two-atom system of uncharged Na and Sn in free space, spin-polarized (unrestricted), lowest state found by scalar-relativistic r2SCAN → number of spin-up minus spin-down electrons with the atoms 1.2 Å apart 3, number of spin-up minus spin-down electrons with the atoms 1.3 Å apart 3, number of spin-up minus spin-down electrons with the atoms 1.4 Å apart 3, number of spin-up minus spin-down electrons with the atoms 1.5 Å apart 3, number of spin-up minus spin-down electrons with the atoms 1.6 Å apart 3, number of spin-up minus spin-down electrons with the atoms 1.8 Å apart 3
the gas-phase oxidative addition CuCl + CH4 → CuH(CH3)Cl by ωB97X-D3(BJ) (remark: a species has a lower, rearranged form) → reaction entropy ΔSr (298 K, 1 bar) -76.9 J/(mol K), ΔZPVE from reactants to products -16.3 kJ mol⁻¹
zinc-blende GaAs (F-43m), Hf on Ga's site, charge +1, atom: As with 3 Ga at 2.48 Å and 1 Hf at 2.57 Å, 2.6 Å from the defect by PBEsol ΔSCF on r2SCAN geometries (remark: such values missed their lab check; one k-point can split like atoms by about 0.3 eV) → binding-energy shift of the As 3d photoemission peak from its position in the defect-free material 0.10 eV
InMe3 adsorbed on amorphous Al2O3 with 7.2 OH per nm², non-dissociative adsorption, θ = 0.90 nm⁻² by ωB97M-V//r2SCAN+rVV10 (remark: not checked against measurements; one small patch, and a learned potential made the glass; the surface is metastable, as it has a lower form; at best metastable, as a reacted form is lower in r2SCAN+rVV10; a bond of the surface opens) → Ead (negative values indicate attraction to the surface) -1.36 eV
the gas-phase dissociative electron attachment e⁻ + GaMe2(hfac) → GaMe2⁻ + hfac, hfac: hexafluoroacetylacetonato by PBE0-D3(BJ)//ωB97X-D3(BJ) (remark: not checked against measurements) → reaction threshold energy from thermochemistry at 0 K 3.93 eV
a-In–Ga–Zn–O with cation ratio In:Ga:Zn = 5:1:3, O atom (neighbours Zn at 1.98 Å (which has 5 O), Zn at 2.06 Å (4 O), In at 2.13 Å (5 O), In at 2.17 Å (6 O)), non-defective cell, melt-quench realization 1, spectrum broadened by 1 eV, photon energies calibrated using the experimental ZnO peak by r2SCAN with a full core hole (remark: such values missed their lab check; a learned potential made the glass) → O K-edge onset energy (σ = 0.25 Mb) 531.90 eV, centre of gravity of the oxygen K-edge X-ray absorption spectrum over 528–548 eV 538.29 eV, O K-edge NEXAFS peak position (1st of 3) 533.7 eV, O K-edge absorption peak energy (2nd of 3 peaks) 536.9 eV, O K-edge XAS peak energy E_peak (3rd of 3) 540.7 eV
Hf(NMe2)4 adsorbed on bare θ-TaN(0001), ending in Ta, non-dissociative adsorption, θ = 1.12 nm⁻² by vdW-DF2 (remark: the same calculation in r2SCAN+rVV10 missed its lab check; the surface is metastable, as it has a lower form; at best metastable, as a reacted form is lower in r2SCAN+rVV10) → Ead (negative values indicate attraction to the surface) -2.08 eV
In-doped SiGe (F-43m, 6.25% of Ge sites substituted, 1.5×10²¹ cm⁻³), non-SOC calculation, ordered alloy host at its undoped r2SCAN lattice constants, periodic neutral impurity array by HSE06 on r2SCAN geometries (remark: not checked against measurements) → scattering potential of the dopant for valence band holes (product of cell volume and r.m.s. matrix element, wave vector change 0.80 Å⁻¹, 0.36 eV from the band edge) 140 eV Å³
ferroelectric Pca21-phase HfO2 with uncompensated V_O (6.25% of O sites), cell and ions relaxed to zero stress, Hf32O60 cell, single-domain state, 1 along the long axis, 3 along P measured from the fluorite phase by HSE06 hybrid DFT (remark: not checked against measurements) → piezoelectric strain coefficient d33 -3.6 pm/V, piezoelectric strain coefficient d31 -2.6 pm/V, piezoelectric strain coefficient d32 -1.4 pm/V, piezoelectric strain coefficient d15 -2.1 pm/V, piezoelectric strain coefficient d24 6.2 pm/V, thin-film piezoelectric coefficient d33,f along c, substrate-clamped -4.80 pm/V
Si2ON2 (Cmc21), Mn dopant on a Si site by r2SCAN meta-GGA → r_min(Mn–O), charge state q = -2 1.92 angstrom, displacement of Mn from the lattice site in charge state -2 0.19 angstrom
(Sc, P) co-doped monoclinic Hf0.5Zr0.5O2 (P21/c) with 3.12% Sc and 3.12% P on the cation sites, fully relaxed, single Hf15Zr15ScPO64 SQS by r2SCAN meta-GGA (remark: not checked against measurements) → mean electronic dielectric constant 4.62
a-InGaO (In:Ga = 1:1), O atom (neighbours Ga at 1.87 Å (which has 5 O), Ga at 1.89 Å (5 O), In at 2.07 Å (5 O); 3.64 Å from the defect) at an O vacancy (charge +2; the missing O was bonded to 3 In; nearest metals In at 1.9 Å, In at 2.3 Å, In at 2.4 Å, In at 3.1 Å and Ga at 3.2 Å) by r2SCAN meta-GGA (remark: not checked against measurements; a learned potential made the glass; without the cell's charged background, about 0.2 eV higher per unit of positive charge; with the core hole its sign may differ) → initial-state ΔBE(O 1s) vs. the O mean in the defect-free film -0.52 eV, ΔEB(O 1s, initial state) with respect to the same site in the defect-free cell -0.73 eV
Pd_5/W2N(001), tetragonal β-Mo2N prototype, unterminated, lowest total energy among the structures sampled, no cluster-surface reaction by DFT (PBEsol) (remark: the same calculation in r2SCAN+rVV10 missed its lab check; the surface is metastable, as it has a lower form) → energy gain per atom on clustering of isolated adatoms (positive if clustering is favorable) -0.02 eV, dissociation energy for loss of one atom as an isolated adatom 0.41 eV, energy per metal atom referenced to the bulk phase of the metal -0.38 eV, average binding energy per atom of the supported cluster, free-atom reference (positive = bound) 4.82 eV
the gas-phase oxidative addition WCp2 + H2 → WH2Cp2 by r2SCAN-D4//ωB97X-D3(BJ) (remark: the same calculation in ωB97M-V missed its lab check on transition metals' reaction enthalpies; strong spin-orbit coupling is left out) → enthalpy change of the reaction at 298 K -165.1 kJ mol⁻¹
the 180° domain wall on (31-40) in wurtzite InN, an IDB* with a kink every 3½ cells, whose step moves those kinks, at -2% biaxial strain across the polar axis by LDA on r2SCAN+rVV10 geometries (remark: not checked against measurements; one structure has almost no gap) → domain wall energy 282.9 mJ/m², domain-wall migration barrier per unit area 132.0 mJ/m²
amorphous InGaZnO4 of low density (5.53 g/cm³), O atom (bonded to 3 In and 1 Zn at 2.06 to 2.20 Å), defect-free, quenched sample 8 by r2SCAN meta-GGA (remark: such values missed their lab check; a learned potential made the glass) → ¹⁷O NMR quadrupolar coupling parameter C_Q -2.05 MHz, η (EFG) 0.45
gaseous WCl2Br3⁻, triplet, anion of: tribromodichlorotungsten by ωB97M-V//ωB97X-D3(BJ) (remark: the singlet is spin-contaminated, so the true gap is probably about twice this) → electronic energy of the singlet state with respect to the triplet state 0.34 eV
N2O adsorption on TiN(111) carrying a complete O overlayer in the positions of the next N plane, non-dissociative adsorption, θ = 1.08 nm⁻² by r2SCAN+rVV10 (remark: an idealized termination; at best metastable, as a reacted form is lower in r2SCAN+rVV10) → Bader net charge on the adsorbed molecule or its fragments 0.00 e, adsorbate-induced work-function shift, Δφ -0.02 eV
Nb_Hf in the TiN(001)/m-HfO2(010)/TiN(001) stack, monoclinic HfO2 region, 3.1 Å away from the last atomic plane of the electrode at interface 1, bonded to 7×O, 9.4×10¹³ cm⁻² by r2SCAN meta-GGA (remark: one site in one model; includes another atom's leaving its site) → ΔN_Bader of the electrode due to the defect (positive for electrons gained) -0.03, shortest bond distance from the Nb atom, to a neighboring O 1.88 angstrom, Bader charge on Nb 2.50 e
3R-MoS2 (R3m), interstitial Ru by HSE06 hybrid DFT (remark: a lower state may be missing; this method missed its lab check) → max. stable charge state q 2 e
clean Mo(110) surface, reaction [C5H7O2]* + Mo(NMe2)4 → NMe2* + [C5H7O2]Mo(NMe2)3* (Mo(NMe2)4 = tetrakis(dimethylamido)molybdenum) at a full inhibitor layer of acetylacetone (enol) (bound by Hacac → C5H7O2* + ½ H2; 3.3 per nm²), 1.54 nm² slab cell, gas phase at 10 Pa by transition-state theory on r2SCAN+rVV10 (remark: not checked against measurements; from a constrained structure, not a true saddle; the final products' energy is unknown; with estimated vibrations) → log10 of the net turnover frequency in s⁻¹ at 150 °C, neglecting competing reactions -50.0, log10 of the net turnover frequency in s⁻¹ at 250 °C, neglecting competing reactions -41.5, log10 of the net turnover frequency in s⁻¹ at 350 °C, neglecting competing reactions -35.7
a-In–Ga–Zn–O with cation ratio In:Ga:Zn = 2:1:1, O atom (bonded to 3 In and 1 Zn; 2.73 Å from the defect) at an O vacancy holding one H (charge +1; as H on metal; the missing O was bonded to 4 In; nearest metals In at 2.0 Å, In at 2.3 Å, In at 2.5 Å, In at 2.7 Å and In at 3.6 Å) by r2SCAN meta-GGA (remark: not checked against measurements; a learned potential made the glass; without the cell's charged background, about 0.2 eV higher per unit of positive charge; with the core hole its sign may differ) → initial-state ΔBE(O 1s) vs. the O mean in the defect-free film 0.64 eV, ΔEB(O 1s, initial state) with respect to the same site in the defect-free cell 0.38 eV
transition state for the gas-phase protolysis reaction Ni(CH2CHCH2)2 + N2H4 → Ni(CH2CHCH2)(NH2NH) + CH3CHCH2, singlet reaction channel by ωB97X-D3(BJ) → Ni···C separation in the bond undergoing cleavage 2.12 angstrom, bond order (Mayer) of the Ni–C bond undergoing cleavage 0.74, H···N separation in the bond undergoing cleavage 1.41 angstrom, bond order (Mayer) of the H–N bond undergoing cleavage 0.33, bond-forming Ni···N distance 1.89 angstrom, Mayer bond order (MBO) of the Ni–N bond being formed 0.73
c-BN, B self-interstitial, lowest-energy configuration for each charge state by r2SCAN meta-GGA (remark: not checked against measurements) → diagonal component of the isotropic elastic dipole tensor, P11 = P22 = P33 (charge state +3, EF at VBM, positive for lattice expansion) 20.2 eV